{"compound": "W replacing Si at the (113) twin boundary of C54-type TiSi2", "system": "1.4 solute atoms per nm², with a the shortest axis and c the longest", "method": "r2SCAN meta-GGA", "remark": "not checked against measurements", "energy of segregation from the same kind of site in bulk TiSi2 to the most stable site (negative if bound) [eV]": -1.81}